## bixbyite In2O3, S atom occupying an O lattice site
r2SCAN with HSE06 band edges results
remark: an unsure finite-size correction; the host's gap may be too narrow
transition level above valence band (+6/+4): 0.75 eV
transition level below conduction band (+6/+4): 1.85 eV
transition level above valence band (+4/+2): 1.10 eV
transition level below conduction band (+4/+2): 1.51 eV

## C in Fd-3m, cubic, (111) CTB, under 3% compressive strain along the plane's normal, counting the work against that constant stress
HSE06 on r2SCAN geometries results
remark: not checked against measurements
fault energy: 257 mJ/m²

## otherwise H-terminated Si(001)-(2×1), reaction SiH3Cl(g) → SiH2Cl* + H* (dissociative adsorption) at the two atoms of one dimer (bare Si and bare Si), 2.36 nm² cell
HSE06-D3(BJ)//r2SCAN+rVV10 with a ωB97M-V cluster correction results
remark: not checked against measurements
adsorption energy before reaction (negative if bound): -0.46 eV
reaction energy (from the separated reactants to the product): -2.48 eV

## additional aluminum atom in the amorphous TiSi matrix, relaxed from the largest voids, mean over sites
r2SCAN meta-GGA results
remark: not checked against measurements; a learned potential made the glass
solution energy (against bulk Al): 0.57 eV